[r2SCAN meta-GGA] 4H-SiC (space group P63mc), N migration by the interstitial mechanism, path: the lowest for long-range travel within one plane, charge -1 (remark: a rival form or path lies close; not checked against measurements): lowest principal value of the elastic dipole difference, saddle point minus orientation-averaged ground state (positive = expansive) = -11.3 eV, intermediate principal value of the saddle-point elastic dipole tensor relative to the orientation-averaged ground state (positive = expansive) = 2.6 eV, maximum eigenvalue of the elastic dipole difference P_saddle − ⟨Pgs⟩, with ⟨ ⟩ the average over orientations (positive = expansive) = 14.7 eV